First-principles data

With MACE-MPA-0 (machine-learned potential), we obtain for Cd substituting for In (site 1 of 2) in InGaP2 in R3m (1 in 8) a substitution energy of 0.2 eV.

With r2SCAN, we obtain for Cd substituting for In in InB3P2Sb2 in R3m (1 in 4) (remark: doubtful) a substitution energy of 0.0 eV.